At the vdW-DF-C09 level, YSc4GaN6 (P-3m1) (remark: doubtful: it includes the strain energy of another functional's geometry) shows a ΔH_f of -2.02 eV/atom.
According to RPA@r2SCAN, LiGeNO (R3m) has a ΔH_f of -1.28 eV/atom.
According to rVV10, Pb2ZnO2Cl2 (C2/m) has a ΔH_f of -1.44 eV/atom.
At the hybrid DFT (HSE06) level, RbNaIn2Si2 (P4mm) shows a ΔH_f of 0.06 eV/atom.
At the DFT-PBEsol level, InGa4AlN6 (P3m1) shows a ΔH_f of -0.59 eV/atom.
According to DFT-PBEsol, Hg4SSe2Te (Cmmm) has a ΔH_f of -0.08 eV/atom.
At the DFT-PBEsol level, ZrCu2Ga (P63/mmc) shows a ΔH_f of -0.37 eV/atom.
According to MACE-MPA-0 (machine-learned potential), Ti6CuSn2 (P-62m) has a ΔH_f of -0.20 eV/atom.
According to DFT-PBEsol, InAl2SbAs2 (P3m1) has a ΔH_f of -0.22 eV/atom.
At the PET-OMat-S (machine-learned potential) level, WPt2Ni (Pmmm) shows a ΔH_f of -0.23 eV/atom.
According to SevenNet-l3i5 (machine-learned potential), Y4SeS3Te2 (C2) has a ΔH_f of -1.84 eV/atom.
At the PET-OMAD-S (machine-learned potential) level, Hf2MoPt (Fm-3m) shows a ΔH_f of -0.61 eV/atom.